We ran rev-vdW-DF2//r2SCAN+rVV10 on the etch step (*O)SiF3 + HBr(g) → *OH + SiBrF3(g) (HBr breaking the last Si-O back bond; once the site has reacted with 2 HF) on SiO₂ (amorphous, OH surface density 4.1/nm²) (at the Si atom initially coordinated to three F at 1.56, 1.57 and 1.57 Å and one O at 1.60 Å, breaking the 1.60 Å bond, 1.45 nm² supercell) (remark: r2SCAN+rVV10 missed its lab check on barriers; a lower path may exist; one patch of a glass that a learned potential made; one site of one small amorphous model; the surface is metastable, as it has a lower form) and found that its E(TS) − E(adsorbed reactants) is 1.18 eV, its energy of the transition state with respect to the infinitely separated reactants is 0.82 eV and its E(TS) − E(adsorbed products) is 0.68 eV.
We ran HSE06-D3(BJ)//r2SCAN+rVV10 on the reaction H(g) + Cl* → HCl(g) (abstraction by a radical) at a surface Si atom on (111) face of silicon capped with chlorine atoms (1.15 nm² slab cell) (remark: r2SCAN+rVV10 missed its lab check on barriers) and found that its surface reaction barrier from the adsorbed reactant, E_act is 0.35 eV, its ETS − E(separated reactants) is 0.33 eV, its reverse activation barrier measured from the adsorbed final state is 0.98 eV and its overall activation energy, largest rise from any state to a later one, with desorption included is 0.35 eV.
We ran optB88-vdW//r2SCAN+rVV10 on the reaction N-H* + Ge2H6 → N-GeH2(GeH3)* + H2 on a-Si₃N₄ with 4.3 NH₂/nm² and 4.3 NH/nm² (lateral cell area: 1.16 nm²) (remark: r2SCAN+rVV10 missed its lab check on barriers; its edge-sharing tetrahedra may be unusually reactive; one patch of a glass that a learned potential made; the slab has a lower form) and found that its ETS − EIS, with the adsorbed state as initial state (IS) is 1.85 eV and its energy of the transition state with respect to the separated reactants is 1.29 eV.